We ran r2SCAN ΔSCF on r2SCAN+rVV10 geometries on a Ru atom (bonded to 6 C, and to 2 Ru and 2 Al of the surface) of intact adsorbed RuCp2 on bare RuAl(110) surface (adsorbate coverage of 1.00 per nm²) (remark: not checked against measurements; partly dissociated, with a bond stretched by over 18%; at best metastable, as a reacted form is lower; less sure for a transition metal in a compound) and found that its core-level Ru 3d5/2 binding-energy shift (relative to Ru bonded to 10 C in gaseous RuCp2, after adding the adsorbate-free surface's work function) is -1.32 eV, its initial-state part of the Ru 3d5/2 shift (relative to Ru bonded to 10 C in gaseous RuCp2, after adding the adsorbate-free surface's work function) is 1.83 eV and its final-state (screening) part of the Ru 3d5/2 shift (relative to Ru bonded to 10 C in gaseous RuCp2, after adding the adsorbate-free surface's work function) is -3.15 eV.